Simulation summary

1. Ni2Fe [No. 141], neutral Ni-site vacancy (V_Ni): DFT-r2SCAN total magnetic moment change ΔM upon vacancy formation -0.40 μ_B